| crystal | space group | system | theory | remark | result |
|---|---|---|---|---|---|
| ScPdNiGa | F$\bar{4}$3m, no. 216 | (110) slab, 10.9 Å thick | r2SCAN-L | - | density of states within about 0.2 eV of the Fermi level 0.631 states/eV per atom |
| Fe$_{15}$Ni | Pm$\bar{3}$m, no. 221 | - | DFT (PBEsol) | - | density of states within about 0.4 eV of the Fermi level 1.000 states/eV per atom; spin polarisation near the Fermi level 13.83 %; largest spin moment on one atom 2.319 μB |
| Cr3Pd7 | C2/m | - | DFT (PBEsol) | not the ground state | net magnetic moment 0.9 μB/atom |
| MgCd$_3$Zn$_2$O$_6$ | Cm, no. 8 | neutral $\mathrm{H_{i}}$, 24-atom host supercell, chemical potentials taken from the elemental phases | DFT-LDA | doubtful: it includes the strain energy of another functional's geometry | formation energy -0.3 eV |